Computed values

Crystal, Space group, Case, Functional, Remark, Result
Al3Pd2, "P-3m1, No. 164", "freestanding 1.2-nm-diameter nanowire oriented along the [2-1-10] direction, 30 atoms per repeat, as Al18Pd12", PBEsol + non-self-consistent spin-orbit coupling on rescaled r2SCAN geometries, -, Fermi-level DOS per atom 0.354 states/(eV atom)
Al3Zr, I4/mmm, "free-standing 0.81 nm diameter [100] nanowire, D023 structure, 12 atoms per repeat, as Al9Zr3", DFT (r2SCAN), "magnetic here, unlike the bulk, perhaps spuriously; functionals differ widely on its moments; its moments gain little, and may vanish with more k-points", Fermi-level DOS per atom 0.671 states/(eV atom)
ScAl3, "Pm-3m, No. 221", "fluorine atoms inserted at random interstitial positions, 2.9 per 100 lattice sites", LDA on PBEsol geometries, the interstitials may not be on their most stable site, Fermi-level DOS per atom 0.34 states/(eV atom)
Ru, P63/mmc, "free-standing 1.17 nm thick (10-10) film, 10 atomic layers, both faces Ru-terminated and cut 0.78 Å above the next layer, with 8.7 F atoms/nm² adsorbed in an ordered layer on the top face", PBEsol on rescaled r2SCAN geometries, functionals differ widely on its moments, DOS at EF per conductor atom 1.21 states/(eV atom)
CoSi2, "Fm-3m, No. 225", "randomly distributed Ar_Co substitutional defects, 2.9 per 100 lattice sites, or 9% of the Co sites", DFT (PBEsol), many defects may have changed form on relaxing, Fermi-level DOS per atom 0.26 states/(eV atom)
Ir65Ta35 in the amorphous state, -, melt-quenched, DFT (PBEsol), a learned potential made the glass, g(EF) 0.62 states/(eV atom)
Al2Au, "Fm-3m, No. 225", "freestanding 0.77-nm-diameter nanowire oriented along the [110] direction, 11 atoms per repeat, as Al7Au4", DFT (r2SCAN), -, Fermi-level DOS per atom 0.471 states/(eV atom)
amorphous Ti30Si45N25, -, melt-quenched, DFT (PBEsol), a learned potential made the glass, g(EF) 0.45 states/(eV atom)
AlSc, "Pm-3m, No. 221", "freestanding 1.01-nm-diameter nanowire oriented along the [110] direction, 20 atoms per repeat, as Al10Sc10", PBEsol on rescaled r2SCAN geometries, -, Fermi-level DOS per atom 0.975 states/(eV atom)
AlCu3, "Pmmn, No. 59", "unsupported (100) film with a thickness of 0.63 nm, made, with the a axis shorter than b, 3 atomic layers", PBEsol on rescaled r2SCAN geometries, -, Fermi-level DOS per atom 0.387 states/(eV atom)
Ru72Ta18N10 in the amorphous state, -, melt-quenched, DFT (PBEsol), a learned potential made the glass, g(EF) 0.84 states/(eV atom)
TiN, "Fm-3m, No. 225", "unsupported (100) film with a thickness of 1.06 nm, made, 5 atomic layers, with 5.6 F atoms/nm² adsorbed in an ordered layer on the top face", RPBE on rescaled r2SCAN geometries, -, DOS at EF per conductor atom 0.495 states/(eV atom)